CuCdS$_2$ in C2/m
functional: PBE+D3
remark: doubtful: it includes the strain energy of another functional's geometry
formation energy per atom: -0.32 eV per atom

HfWO$_5$ in I4mm
functional: r²SCAN+D3(BJ)
formation energy per atom: -2.72 eV per atom

stannite CuZn$_2$InSe$_4$
functional: DFT (PBE)
formation energy per atom: -0.57 eV per atom

Mg2YCP in P4mm
functional: DFT (PBEsol)
formation energy per atom: -0.47 eV per atom

Ge$_2$Bi$_2$Se$_2$Te$_3$ in Cm
functional: MACE-MPA-0 (machine-learned potential)
formation energy per atom: -0.19 eV per atom

CoPt$_3$GeSi$_3$ in Pm
functional: PET-OMat-S (machine-learned potential)
formation energy per atom: -0.57 eV per atom

C$_3$GeSi$_6$ in R3m
functional: PET-MAD-S 1.6 (machine-learned potential)
formation energy per atom: 0.29 eV per atom

SrSnZr$_2$O$_6$ in Pmm2
functional: SevenNet-l3i5 (machine-learned potential)
formation energy per atom: -2.80 eV per atom

In2AuBi in F-43m
functional: PET-MAD-S 1.6 (machine-learned potential)
formation energy per atom: 0.08 eV per atom

V$_9$Zr in P-6m2
functional: DFT (PBEsol)
formation energy per atom: 0.35 eV per atom

InAl$_2$Sb$_3$ in P3m1
functional: rVV10
formation energy per atom: 0.24 eV per atom

Pb$_2$AsI in Amm2
functional: DFT-LDA
formation energy per atom: -0.19 eV per atom